Calculated properties

When the band of the O-H stretch of hydrogen-bonded OH bonded to Si (one mode per cell) at the reacting site after the step O-HfCl3* + H2O2 → O-HfCl2(OOH)* + HCl (earlier: HfCl4 binds at O-H and loses Cl as HCl) on (101)-oriented alpha-cristobalite SiO2 with 4.9 Q3 Si-OH surface sites per nm² (cell area 1.6 nm²) is calculated with HSE06-D3(BJ) (remark: such values missed their lab check in r2SCAN+rVV10; the product may have lower forms), the harm. freq. is 3649 cm^-1.